Within PBEsol+DMFT, Nb6C2ON3 (Cm, no. 8) (-1.2% biaxial strain in the (001) plane) is found to have a max. long-lived d moment (PM state) of 0.057 μ_B, a largest unscreened (instantaneous) d-shell local moment of 1.635 μ_B and a quasiparticle mass enhancement of 1.067.

MoPt2-type VPt2 was studied in PBEsol+DMFT, where its max. long-lived d moment (PM state) equals 0.299 μ_B, its largest unscreened (instantaneous) d-shell local moment equals 1.912 μ_B and its quasiparticle mass enhancement equals 1.266.

Within PBEsol+DMFT, TiCuAl (Imma, no. 74) is found to have a max. long-lived d moment (PM state) of 0.552 μ_B, a largest unscreened (instantaneous) d-shell local moment of 1.724 μ_B and a quasiparticle mass enhancement of 1.430.

Within PBEsol+DMFT, RuPtO4 (Cmmm) (at 2 GPa) is found to have a max. long-lived d moment (PM state) of 1.264 μ_B and a largest unscreened (instantaneous) d-shell local moment of 1.845 μ_B.

Within PBEsol+DMFT, VWPt2 (Cmmm) is found to have a max. long-lived d moment (PM state) of 0.384 μ_B, a largest unscreened (instantaneous) d-shell local moment of 1.903 μ_B and a quasiparticle mass enhancement of 1.236.

Within PBEsol+DMFT, WMoN (C2/m) is found to have a max. long-lived d moment (PM state) of 0.121 μ_B, a largest unscreened (instantaneous) d-shell local moment of 1.727 μ_B and a quasiparticle mass enhancement of 1.068.

Within PBEsol+DMFT, VGaRu2 (P4/mmm, no. 123) is found to have a max. long-lived d moment (PM state) of 0.125 μ_B, a largest unscreened (instantaneous) d-shell local moment of 1.759 μ_B and a quasiparticle mass enhancement of 1.214.

Within PBEsol+DMFT, TiAgCu (I4mm, no. 107) is found to have a max. long-lived d moment (PM state) of 0.476 μ_B, a largest unscreened (instantaneous) d-shell local moment of 1.728 μ_B and a quasiparticle mass enhancement of 1.564.

Within PBEsol+DMFT, dimanganese nitride (P6_3/mmc, no. 194) is found to have a max. long-lived d moment (PM state) of 0.391 μ_B, a largest unscreened (instantaneous) d-shell local moment of 2.033 μ_B and a quasiparticle mass enhancement of 1.525.

Within PBEsol+DMFT, CoIn4 (Pm-3m, no. 221) is found to have a max. long-lived d moment (PM state) of 0.141 μ_B, a largest unscreened (instantaneous) d-shell local moment of 1.347 μ_B and a quasiparticle mass enhancement of 1.210.

Within PBEsol+DMFT, TiCuAl6 (P4/mmm) is found to have a max. long-lived d moment (PM state) of 0.163 μ_B, a largest unscreened (instantaneous) d-shell local moment of 1.672 μ_B and a quasiparticle mass enhancement of 1.066.

ordered Zr1.5Ti0.5InC (P3m1, no. 156) was studied in PBEsol+DMFT, where its max. long-lived d moment (PM state) equals 0.029 μ_B, its largest unscreened (instantaneous) d-shell local moment equals 1.547 μ_B and its quasiparticle mass enhancement equals 1.035.

Within PBEsol+DMFT, Mn3CdN (Pm-3m, no. 221) (on the lattice of Mn3ZnN) is found to have a max. long-lived d moment (PM state) of 2.972 μ_B and a largest unscreened (instantaneous) d-shell local moment of 3.268 μ_B.

ReCrB2 (Amm2, no. 38) was studied in PBEsol+DMFT, where its max. long-lived d moment (PM state) equals 0.413 μ_B, its largest unscreened (instantaneous) d-shell local moment equals 1.940 μ_B and its quasiparticle mass enhancement equals 1.305.

Within PBEsol+DMFT, Co2Al2Si (P-3m1) (+2% uniaxial strain along [0001], other dimensions held) is found to have a max. long-lived d moment (PM state) of 0.121 μ_B, a largest unscreened (instantaneous) d-shell local moment of 1.320 μ_B and a quasiparticle mass enhancement of 1.274.

LiMn3S4F2 (P-3m1, no. 164) (+2% uniaxial strain along [11-20], other dimensions held) was studied in PBEsol+DMFT, where its max. long-lived d moment (PM state) equals 4.653 μ_B and its largest unscreened (instantaneous) d-shell local moment equals 4.689 μ_B.

SrLa2YRu (P4/mmm, no. 123) was studied in PBEsol+DMFT, where its max. long-lived d moment (PM state) equals 0.052 μ_B, its largest unscreened (instantaneous) d-shell local moment equals 1.449 μ_B and its quasiparticle mass enhancement equals 1.015.

Within PBEsol+DMFT, Mo6PtGa (Pm-3, no. 200) is found to have a max. long-lived d moment (PM state) of 0.000 μ_B, a largest unscreened (instantaneous) d-shell local moment of 1.768 μ_B and a quasiparticle mass enhancement of 1.100.

ZrNbTiN3 (P6_322, no. 182) was studied in PBEsol+DMFT, where its max. long-lived d moment (PM state) equals 0.258 μ_B, its largest unscreened (instantaneous) d-shell local moment equals 1.626 μ_B and its quasiparticle mass enhancement equals 1.208.

Within PBEsol+DMFT, ordered W0.5Mo0.5Si (P-6m2, no. 187) is found to have a max. long-lived d moment (PM state) of 0.039 μ_B, a largest unscreened (instantaneous) d-shell local moment of 1.706 μ_B and a quasiparticle mass enhancement of 1.054.

TiAu2Zn (P4/mmm, no. 123) (on the lattice of ScAu2Zn) was studied in PBEsol+DMFT, where its max. long-lived d moment (PM state) equals 0.653 μ_B, its largest unscreened (instantaneous) d-shell local moment equals 1.753 μ_B and its quasiparticle mass enhancement equals 1.551.

Zr3PdAl3Ge2 (P-62m, no. 189) was studied in PBEsol+DMFT, where its max. long-lived d moment (PM state) equals 0.000 μ_B, its largest unscreened (instantaneous) d-shell local moment equals 0.730 μ_B and its quasiparticle mass enhancement equals 1.001.

L12 Ni3Sn was studied in PBEsol+DMFT, where its max. long-lived d moment (PM state) equals 0.089 μ_B, its largest unscreened (instantaneous) d-shell local moment equals 0.985 μ_B and its quasiparticle mass enhancement equals 1.602.

Within PBEsol+DMFT, Rh2PtNiAl4 (R-3m, no. 166) (+4.5% shear strain between [1-100] and [0001]) is found to have a max. long-lived d moment (PM state) of 0.107 μ_B, a largest unscreened (instantaneous) d-shell local moment of 1.100 μ_B and a quasiparticle mass enhancement of 1.148.